Calculated properties

With HSE06 hybrid DFT, we obtain for cubic lead chromium tungsten oxide (Pb₂CrWO₆) (space group Fm3̄m) ([110] axis strained uniaxially by +1.6%) a calculated energy gap of 0.00 eV.
Calculations on Pb3CdS2Se2 (space group R3m) (-0.75% biaxial strain in the (11-20) plane) with r2SCAN+rVV10 yield a calculated energy gap of 0.80 eV.